Calculated properties

PBEsol run on Cl diffusion along the Σ13 (320)[001] symmetric tilt grain boundary in fcc Cu (remark: the same calculation in r2SCAN missed its lab check) finished: Cl–V pair migration energy along [001] (Cu sites) = 1.18 eV, Cl–V pair migration energy along [23̄0] (Cu sites) = 1.51 eV